rev-vdW-DF2 predicts that C at the Se site of a free-standing 2H-phase Janus WSSe monolayer has a lowest-energy charge state for a mid-gap Fermi level of 0.00 e.
rev-vdW-DF2 gives free-standing pentagonal PdSe2 ML with Te on one Se site a lowest-energy charge state for a mid-gap Fermi level of 0.00 e.
dielectric-dependent range-separated hybrid r2SCAN predicts that I_S in free-standing monolayer 2H-WS2 (remark: a further charge may be stable) has a lowest-energy charge state for a mid-gap Fermi level of 1 e, a largest stable q (signed) of 1 e and a minimum stable defect charge q_min of -1 e.
rev-vdW-DF2 gives freestanding 1T-SnSe2 monolayer with one Ni adatom a lowest-energy charge state for a mid-gap Fermi level of 0.00 e.